Within r2SCAN+rVV10, Rb2LiGaCl6 (P-3m1) is found to have a mean Bader atomic volume of rubidium of 27.7 Å^3, a mean Bader atomic volume of lithium of 3.4 Å^3, a mean Bader atomic volume of gallium of 8.9 Å^3 and a mean Bader atomic volume of chlorine of 29.8 Å^3. F6InSn (Fm-3m, No. 225) was studied in DFT-r2SCAN, where its E_form equals -2.6 eV per atom. lanthanum aluminate (P-1, No. 2) was studied in DFT-r2SCAN, where its convex hull distance ΔE_hull equals 122 meV/atom, its cohesive energy of the solid equals 6.70 eV per atom and its D_calc equals 5.13 g/cc. In experiments on LaAlO3 (pseudocubic perovskite, R-3c), the density is 6.51 g/cm³ (single crystal, 298 K). Within DFT-r2SCAN, BeH4Yb (C2/c, No. 15) is found to have a volume per atom of 9 Å3/atom. CuMg5Pt6 (Immm, No. 71) was studied in DFT-r2SCAN, where its K_0 equals 148 GPa. Within DFT-r2SCAN, TiNiSi-type AlDyPd is found to have an unscreened Drude plasma energy of 3.57 eV, a minimum unscreened ħω_p over polarizations of 2.84 eV, a lowest plasmon energy of 14.32 eV, a plasmonic quality factor −ε_1/ε_2 at 633 nm of 0.18, a solar absorptance at zero transmittance of 40 % and a T_lum (film thickness 10 nm) of 25 %. Within r2SCAN+rVV10, C11H18N6 (P-1) is found to have a DOS effective mass m_d* of the conduction band of 5.1 mₑ, a conduction-band effective DOS at 300 K of 2.9e+20 per cm³, a CB1–CB2 separation of 0.07 eV, a hole effective mass m_p* of 4.5 mₑ, a density of states effective mass of holes of 5.4 mₑ and an effective density of states in the valence band at 300 K of 3.1e+20 per cm³. Within DFT-r2SCAN, FeNi3Zn2 (P4/mmm, No. 123) is found to have a calculated E_g of 0.0 eV. CaFe2Si4O12 (C2) was studied in r2SCAN+U, where its volume per atom equals 11 Å3/atom. Within r2SCAN+U, CdF6U (Fm-3m, No. 225) is found to have a NN U–F separation of 2.19 Å and a NN Cd–F separation of 2.22 Å. Within DFT-r2SCAN, NiPSr (P2_13, No. 198) is found to have an imaginary part of the interband dielectric function at 3 eV of 6.8 and an imaginary part of the interband dielectric function at 5 eV of 8.4. Within DFT-r2SCAN, Hf3V2Ga3 (P63/mcm) is found to have an abs(m_spin) on V (SOC) of 1.57 μ_B. Cs2I6NaTl3 (C2/m, No. 12) was studied in r2SCAN+rVV10, where its centre of gravity of the occupied I 5p states with respect to the top of the valence band equals -1.08 eV. ZrGeF6 (Cmme) was studied in r2SCAN+rVV10, where its mean Bader atomic volume of zirconium equals 9.3 Å^3, its mean Bader atomic volume of germanium equals 15.6 Å^3 and its mean Bader atomic volume of fluorine equals 13.4 Å^3. Ga6S15Sr5Zn (Ama2, No. 40) was studied in DFT-r2SCAN, where its convex hull distance ΔE_hull equals 28 meV/atom, its cohesive energy of the solid equals 4.14 eV per atom and its D_calc equals 3.65 g/cc. half-Heusler HfIrSb was studied in DFT-HSE06, where its calculated lowest direct bandgap equals 1.66 eV, its calculated band-gap energy (incl. SOC) equals 1.51 eV and its calculated minimum direct band gap with spin-orbit coupling equals 1.51 eV. K4SrU3O12 (Im-3m) was studied in DFT-r2SCAN, where its rigidity modulus equals 48.6 GPa, its elastic modulus equals 126 GPa, its transverse contraction ratio equals 0.30, its D_calc equals 5.80 g/cc, its bulk modulus equals 104 GPa and its universal elastic anisotropy (A_U) equals 1.4. Within DFT-r2SCAN, Ga2Hf (Cmmm, No. 65) is found to have a ⟨ε_2^inter⟩ (800–2500 nm) of 33. Within DFT-r2SCAN, CaCu4Ga (Cmmm) is found to have a 3d-projected electron count per Cu site in the occupied bands of 9.8, a Cu 3d-band center vs. E_F (occupied states) of -3.18 eV, a 4s-projected electron count per Ga site in the occupied bands of 1.4, a Ga 4s-band center vs. E_F (occupied states) of -6.84 eV, a 4p-projected electron count per Ga site in the occupied bands of 3.1 and a Ga 4p-band center vs. E_F (occupied states) of -3.11 eV. Within DFT-r2SCAN, Fe6Ge2N (P4/mmm, No. 123) is found to have a K_0 of 155 GPa. Au2FePd (P4/mmm, No. 123) was studied in DFT-r2SCAN, where its maximum ρλ over the transport axes equals 14.3 ×10⁻¹⁶ Ω m² and its transport spin polarization equals 46 %. Within DFT-r2SCAN, Al2Mg4Y (Cmmm, No. 65) is found to have a reflectance (λ = 450 nm) of 70 %, a reflectance (λ = 550 nm) of 66 %, a reflectance (λ = 633 nm) of 69 % and a reflectance (λ = 650 nm) of 69 %. Within DFT-r2SCAN, Al2As4Cu4Ga2MgO20 (P1, No. 1) is found to have a μ_0M_s of 0.052 T and a P(E_F) of -100 %. Within r2SCAN+U, NaIn2VF6 (R-3m) is found to have a V atomic magnetic moment μ(V) of 1.55 μ_B.